Computed values

HSE06-D3(BJ)//r2SCAN+rVV10 predicts that a neutral N atom on Si's site in Cl-covered Si(001)-2×1 (2.36 nm² cell) (remark: r2SCAN+rVV10 missed its lab check; includes a rearrangement of the surface) has a third-layer segregation energy between the dimer rows, referenced to the ninth layer, negative if favourable of 0.25 eV, a segregation energy from layer 9 to layer 3 (beneath a dimer row), negative if favorable of -0.49 eV, an E_seg, 9th → 4th layer, between dimer rows (negative if favorable) of 0.20 eV, a segregation energy from the ninth to the fourth atomic layer (under a dimer row), negative if favourable of -0.31 eV and a segregation energy from the ninth to the sixth atomic layer, negative if favourable of 0.00 eV.